{"formula": "gaseous CH3F", "case": "name: fluoromethane", "xc": "binary-encounter-Bethe (BEB) theory on G0W0 levels//ωB97X-D3(BJ)", "remark": "not checked against measurements", "electron energy at the peak of the ionization cross section [eV]": 96}
{"formula": "gaseous Al(MeCp)", "case": "name: (methylcyclopentadienyl)aluminium", "xc": "binary-encounter-Bethe (BEB) theory on G0W0 levels//ωB97X-D3(BJ)", "remark": "not checked against measurements", "electron energy at the peak of the ionization cross section [eV]": 64}
{"formula": "gaseous In(NMe3)", "case": "name: (trimethylamine)indium", "xc": "binary-encounter-Bethe (BEB) theory on G0W0 levels//ωB97X-D3(BJ)", "remark": "not checked against measurements", "electron energy at the peak of the ionization cross section [eV]": 66}
{"formula": "gaseous LiBr", "case": "name: lithium bromide", "xc": "binary-encounter-Bethe (BEB) theory on G0W0 levels//ωB97X-D3(BJ)", "remark": "not checked against measurements", "electron energy at the peak of the ionization cross section [eV]": 49}